DFT results

formula & symmetry & system & functional & result \\
\hline
TaNbC & P2/m & - & SCAN & density of states within about 0.2 eV of the Fermi energy 0.251 states/eV per atom \\
AlGa$_{3}$PAs$_{3}$ & Cm & - & PBE & enthalpy of formation -0.40 eV per atom \\
Sr2NbTiO6 & P4/mmm & - & PET-OMAD-S (machine-learned potential) & cell volume per atom 12.4 A^3/atom \\
ordered PbTe$_{0.75}$Se$_{0.25}$ & R3m & - & PBEsol & cell volume per atom 32.6 A^3/atom \\
TiTaSiGe & Pmmm & - & PBE & cell volume per atom 15.9 A^3/atom \\
Ag2PbGeO4 & Ama2 & - & r²SCAN & cell volume per atom 15.1 A^3/atom \\
silver hydride (AgH) & P6$_{3}$mc & - & HSEsol & computed band gap E$_{g}$ 1.59 eV \\
indium selenide (In$_{6}$Se$_{7}$) & P2$_{1}$/m & +2% [100] uniaxial strain, lateral dimensions fixed & PBE & average distance from each atom to its closest neighbor 2.762 Å; shortest In–neighbor distance in the first coordination shell 2.687 Å; longest In bond length in the first coordination shell 3.522 Å \\